Simulation summary

Formula & Space group & System & Functional & Remark & Result \\
\hline
perovskite-type BRh$_3$Tm(100) & - & terminated by Rh$_2$B over TmRh & r2SCAN & - & vacuum work function 5.32 eV \\
double perovskite O$_6$SbSr$_2$Y & - & antimony vacancy (VSb) & HSE06 & - & transition level ε(-/3-) measured from the VBM 2.60 eV; transition level ε(-/3-) measured down from the CBM 3.17 eV; transition level ε(3-/5-) measured from the VBM 2.60 eV; transition level ε(3-/5-) measured down from the CBM 3.17 eV \\
monoclinic BaGa$_2$O$_8$Si$_2$ & C2/c, no. 15 & substitutional potassium on the barium site (KBa) & r2SCAN with HSE06 band edges & further charges may be stable & number of singly occupied orbitals in the 0 charge state 1; number of singly occupied orbitals in the -1 charge state 0.00 \\
rhombohedral zinc phosphorus triselenide(10-11) & R-3, no. 148 & terminated by Se over Zn, from the bulk band edges & r2SCAN+rVV10 & - & EA 4.02 eV \\
orthorhombic yttrium orthoscandate & Ibca, no. 73 & oxygen vacancy (VO), 16f (0.12, 0.11, 0.16) & HSE06 & further charges may be stable & transition level ε(2+/+) measured from the VBM 3.35 eV; transition level ε(2+/+) measured down from the CBM 2.29 eV; transition level ε(+/0) measured from the VBM 4.22 eV; transition level ε(+/0) measured down from the CBM 1.41 eV; transition level ε(0/-) measured from the VBM 5.23 eV; transition level ε(0/-) measured down from the CBM 0.41 eV \\
tetragonal CuFSrTe & P4/nmm, no. 129 & - & r2SCAN & - & ΔE$_f$ -2.12 eV/atom \\
hexagonal F$_{22}$O$_2$SrZr$_6$ & P6$_3$mc, no. 186 & oxygen vacancy (VO), Wyck. 2b, frac. coords. 1/3 2/3 0.35 & DD-RSH-CAM & further charges may be stable; The perfect crystal gains by a distortion that a defect or a carrier set off in another calculation, so it is probably unstable at 0 K, and these numbers are for the undistorted form & transition level ε(2+/0) measured from the VBM 7.68 eV; transition level ε(2+/0) measured down from the CBM 1.57 eV \\
orthorhombic GeO$_4$Ti(010) & Cmmm, no. 65 & terminated by O over TiGeO$_2$, from the bulk band edges & HSE06 & - & ionization potential (IP) 9.05 eV \\
bixbyite In2O3 & Ia-3 & interstitial Cl & r2SCAN with HSE06 band edges & further charges may be stable & spectral width of the emission at T = 300 K (h⁺ capture, initial q = -1) 0.47 eV \\
tetragonal hafnium orthosilicate & I4$_1$/amd, no. 141 & pair made of the hydrogen interstitial and substitutional fluorine on the oxygen site (H$_{i}$–F$_{O}$) & HSE06 & - & net spin moment at charge +2 0 Bohr magnetons; net spin moment at charge 0 0 Bohr magnetons \\
In$_3$Sc$_3$WO$_{12}$ & R-3, no. 148 & random substitutional alloy & r2SCAN & - & volume per atom 11.8 Å^3/atom \\
orthorhombic B$_3$Nb$_2$(010) & Cmcm, no. 63 & terminated by Nb over B & r2SCAN & - & vacuum work function 4.02 eV \\
ScGe2 & Cmcm & dilute B solute on Ge's site & r2SCAN & - & dissolution energy at saturation 1.75 eV; ΔV -10.1 Å³ per solute atom \\
triclinic CaO$_3$V(010) & P-1, no. 2 & terminated by O over VO & r2SCAN+U & - & local magnetic moment of the topmost V atoms 0.65 Bohr magnetons \\
orthorhombic perovskite lanthanum gallium oxide & - & substitutional magnesium on the lanthanum site (MgLa), in the growth limit that most favours this defect & r2SCAN with HSE06 band edges & - & ΔH$_f$ (E$_F$ = E$_{VBM}$ + E$_g$/2) 1.25 eV \\
α-molybdic oxide(100) & - & terminated by O over Mo & r2SCAN+rVV10 & - & cleavage energy 26.4 meV/Å²; average surface stress (f$_{xx}$ + f$_{yy}$)/2 (positive in tension) 0.5 N/m \\
monoclinic CoF$_4$Li(001) & P2$_1$/c, no. 14 & terminated by F over F and LiCo & r2SCAN+U & - & shift of the outer F atoms toward the vacuum, relative to the slab midplane -0.04 angstrom \\
wurtzite zinc(II) oxide & - & pair made of an oxygen vacancy and substitutional lithium on the zinc site (VO–LiZn) & HSE06 & - & transition level ε(+/-) measured from the VBM 2.22 eV; transition level ε(+/-) measured down from the CBM 0.31 eV \\
phenacite-type germanium(IV) nitride(11-20) & - & terminated by half a layer of N over Ge & r2SCAN & - & position of filled surface states above the valence band edge 0.95 eV; unoccupied surface-state depth (E$_c$ − E$_{ss}$) 0.97 eV; average surface stress (f$_{xx}$ + f$_{yy}$)/2 (positive in tension) 3.9 N/m \\
fresnoite-type Ba$_2$O$_8$Si$_2$V(110) & - & terminated by Ba over 2 O, from the bulk band edges & HSE06 & - & ionization potential (IP) 4.42 eV \\
trigonal CoO$_6$RuSr(10-11) & P312, no. 149 & terminated by 2 O over Co, from the bulk band edges & r2SCAN+U & - & ionization potential (IP) 6.44 eV \\
orthorhombic BaMg$_2$O$_7$Ti$_2$(010) & Imm2, no. 44 & terminated by O over 2 Mg and, on the other side, terminated by TiO$_2$ over BaO & r2SCAN & - & surface energy γ̄ (mean of top and bottom surfaces) 1.22 J m-2; position of filled surface states above the valence band edge 0.61 eV; mean direction-averaged surface stress (tensile positive) 3.1 N/m \\
orthorhombic Gd$_5$O$_{12}$Y$_3$(011) & I2$_1$2$_1$2$_1$, no. 24 & terminated by GdO$_2$ over Y$_2$O$_2$, from the bulk band edges & HSE06 & - & ionization potential (IP) 5.81 eV \\
orthorhombic NO$_3$PSr$_2$(010) & Pnma, no. 62 & terminated by O over Sr$_2$PON & r2SCAN & - & position of filled surface states above the valence band edge 0.11 eV; unoccupied surface-state depth (E$_c$ − E$_{ss}$) 1.08 eV; average surface stress (f$_{xx}$ + f$_{yy}$)/2 (positive in tension) 1.0 N/m \\